Simulation summary

Hf2MoPt (P4/mmm) / PET-MAD-S 1.6 (machine-learned potential) / Voigt–Reuss–Hill shear modulus 54.96 GPa / modulus of elasticity (Hill average) 147.7 GPa / c11 224.2 GPa / c12 146.8 GPa / c13 108.7 GPa / c33 239.1 GPa
CdHgZn2Se4 (R3m) / PET-MAD-S 1.6+D3(BJ) (machine-learned potential) / Voigt–Reuss–Hill shear modulus 19.58 GPa / modulus of elasticity (Hill average) 52.50 GPa / c11 82.63 GPa / c12 39.67 GPa / c13 37.22 GPa / c33 103.9 GPa